clean tungsten (110) versus OH-terminated amorphous TiO2 (4.1 OH/nm²), initial uptake of tetrakis(dimethylamido)hafnium after the inhibitor (dimethylamino)trimethylsilane (100 Pa; a full layer wherever it stays), gas-phase precursor at a pressure of 10 Pa; transition-state theory on r2SCAN+rVV10 (no better than guessing on published processes) (remark: this method missed its lab check on sticking probabilities; first steps on ideal surfaces, not a film's selectivity; one patch of a glass that a learned potential made; this approach missed its lab check on selectivity; uptake on TiO2 is rough; uptake on W(110) may be too high); log10 of the uptake rate on W(110) over that on TiO2 (150 °C) 7.6; log10 of the uptake rate on W(110) over that on TiO2 (250 °C) 6.0; log10 of the uptake rate on W(110) over that on TiO2 (350 °C) 4.9